r2SCAN predicts that the Mg$_\text{Zn}$–Li$_\text{i}$ complex in B4 zinc oxide (charge +1, Cs symmetry, local vibrational mode: the highest of 5) (remark: its lab check passed, but had no case like this; may lie within the host's longitudinal optical band) has a harmonic frequency shift on replacing the defect's ⁷Li with ⁶Li of 21.1 1/cm.
PBEsol predicts that the band of the scissor of CH2 bonded to C and N (mixed with the antisymmetric deformation of CH3 bonded to C; 5 modes per cell) at the reacting site after the step O-H* + Hf(NEt2)4 → O-Hf(NEt2)3* + HNEt2 on α-cristobalite SiO$_{2}$(101) surface with 4.9 single silanol groups per nm² (A$_{cell}$ = 1.6 nm²) (remark: not checked against measurements; the product may have lower forms) has an infrared intensity I$_{⊥}$ (per cell, field perpendicular to the surface plane) of 4.7 km/mol.
r2SCAN+rVV10 predicts that the band of the umbrella of CH3 bonded to N (mixed with the antisymmetric deformation of CH3 bonded to N; 7 modes per cell) at the reacting site after the step Ti(NMe2)4 → Ti(NMe2)3* + NMe2* on clean Ru(0001) (A$_{cell}$ = 1.0 nm²) (remark: the product may have lower forms) has a proportion of the band due to the named motion of 80 %.
HSE06 on r2SCAN geometries predicts that an O atom (bonded to 1 In and 2 Ga; 2.66 Å from the defect) at an O vacancy holding one H (charge +1; as H on metal; the missing O was bonded to 2 In and 2 Ga; nearest metals Ga at 1.6 Å, In at 2.2 Å, In at 2.3 Å, Ga at 2.6 Å and Ga at 3.6 Å) in a-InGaO (In:Ga = 1:1) (remark: such values missed their lab check; a learned potential made the glass) has a C_Q(¹⁷O) of 5.89 MHz.
PBE0-D3(BJ)//ωB97X-D3(BJ) gives the gas-phase silylation Co(CH2CHCH2)(CO)3 + SiHCl3 → Co(SiCl3)(CO)3 + CH3CHCH2 (remark: not checked against measurements; an atom bridges the metal and another atom in the product) a H(products) − H(reactants) at 298 K of 12.8 kJ mol⁻¹.
HSE06 gives C on O's site next to Hf on Al's site in alpha-Al2O3 (R-3c) (charge 0, spin 1/2, about C1 symmetry, nucleus: Al with 5 O at 1.87 to 2.06 Å and 1 C at 1.91 Å, 1.91 Å from the atom with the most spin) (remark: the isotropic part lacks core polarization) an isotropic hyperfine parameter a for ²⁷Al of -36.2 MHz and a ²⁷Al dipolar hyperfine coupling b (A$_{∥}$ = a$_{iso}$ + 2b) of -0.49 MHz.
rev-vdW-DF2 gives the transition state for B diffusion into Cu(100) (θ_B = 1.7 atoms/nm², between the lowest energy minima in the depth ranges 0–2.15 Å and 2.15–4.3 Å) (remark: a whole plane shifted sideways, so it may depend on the slab's size) a signed vertical distance of B above the clean slab's top atoms of -2.27 angstrom, a nearest-neighbor B–Cu distance of 1.89 angstrom and a B Bader charge of -0.13 e.
r2SCAN predicts that a Ga atom (bonded to 4 O; 3.59 Å from the defect) at an O vacancy with one H 2.9 Å away (charge -1; as H on metal; the missing O was bonded to 1 In and 2 Ga; the metals nearest to the vacant site are Ga at 1.4 Å, Ga at 1.6 Å, In at 2.2 Å, Ga at 2.8 Å and Ga at 3.5 Å) in In-Ga-Zn oxide (amorphous, 2:3:1 metal atomic ratio) (remark: such values missed their lab check; a learned potential made the glass; metals trap two of the electrons, and in HSE06 such forms are almost never as stable as charge +1) has a ⁷¹Ga NMR quadrupolar coupling parameter C_Q of 20.4 MHz and a η (EFG) of 0.66.
DD-PBE0 on r2SCAN+rVV10 geometries predicts that the perovskite polymorph of LaLuO$_{3}$ ((110) film, 0% epitaxial strain, P$\bar{1}$ structure) (remark: not checked against measurements; 4f levels left out) has a theoretical band gap of 6.9 eV.
PBEsol gives F diffusion along the coincidence interface of Rh(111) with N-terminated WC-type TaN(0001) (matched at 16:13 surface cells, rotated by 13.9°, TaN strained by 1.5% and 1.5%) (remark: the same calculation in r2SCAN missed its lab check; an idealized interface; some host atoms leave their sites in the lowest form; the defect probably lies lower away from the interface) an E$_{seg}$ relative to the most stable bulk Rh site (negative = bound) of -1.82 eV.
r2SCAN+rVV10 gives monoclinic P21/c Hf$_{0.5}$Zr$_{0.5}$O$_{2}$ co-doped with La (9.38%) and P (9.38%) on the cation sublattice (zero stress, one Hf$_{13}$Zr$_{13}$La$_{3}$P$_{3}$O$_{64}$ special quasirandom structure (SQS)) (remark: not checked against measurements) a min(a$_{pc}$, b$_{pc}$, c$_{pc}$) of 5.163 angstrom, an intermediate pseudocubic lattice parameter of 5.174 angstrom and a longest pseudocubic axis of 5.438 angstrom.
ωB97M-V//PBE0-D3(BJ) predicts that the gas-phase reaction TiEt(OMe)3 → Ti(OMe)3 + Et has a ΔG (700 K, 1 bar) of 74 kJ mol⁻¹.
r2SCAN gives an O atom (bonded to 3 In; 3.64 Å from the defect) at an O vacancy holding one H (charge -1; as H on metal; the missing O was bonded to 4 In; nearest metals In at 1.8 Å, In at 2.1 Å, In at 2.5 Å, In at 2.5 Å and Ga at 3.4 Å) in In-Ga-Zn oxide (amorphous, 4:1:1 metal atomic ratio) (remark: not checked against measurements; a learned potential made the glass; it may ionize in a larger cell; metals trap two of the electrons, and in HSE06 such forms are almost never as stable as charge +1; without the cell's charged background, about 0.2 eV higher per unit of positive charge; with the core hole its sign may differ) an initial-state ΔBE(O 1s) vs. the O mean in the defect-free film of -0.11 eV and an initial-state ΔBE(O 1s) vs. the same atom without the defect of 0.24 eV.
HISS predicts that the Vac$_\text{O}$–Vac$_\text{O}$ complex in ordered Hf$_{0.5}$Zr$_{0.5}$O$_{2}$ (Pc, no. 7) (first O site with 2 Hf and 2 Zr neighbours (average 2.19 Å), second O site with 2 Hf and 2 Zr neighbours (average 2.19 Å), total moment 1 μB in the +1 charge state and 0 μB in the 0 state, +1 state in a metastable structure) (remark: such barriers missed their lab check, and real ones can be far lower) has a classical electron trapping barrier from configuration-coordinate potential energy curves, defect charge +1 before capture of 0.38 eV and a Marcus barrier for electron capture in charge state +1 of 0.37 eV.
r2SCAN+rVV10 gives zinc-blende AlN co-doped with 8.33% Ti on the cation sublattice and 8.33% C on the anion sublattice (zero stress, one Al$_{44}$Ti$_{4}$C$_{4}$N$_{44}$ special quasirandom structure (SQS)) a mean q$_{B}$(Al) of 2.48 e, a mean q$_{B}$(Ti) of 1.91 e, a mean q$_{B}$(N) of -2.44 e and a mean q$_{B}$(C) of -2.42 e.
r2SCAN+rVV10 predicts that the removal of one surface atom as SiH4(g) on H/Si$_{0.5}$Ge$_{0.5}$(100)-p(2×2) (buckled dimers) at 13.1 H nm⁻², from the clean surface (A = 1.23 nm² per surface cell) (remark: not checked against measurements; a rebuilt layer, which a real surface needn't reach; an upper bound; one random arrangement of the alloy) has an energy required for removal at the least strongly held site found, any ligands being taken from the surface of 0.31 eV.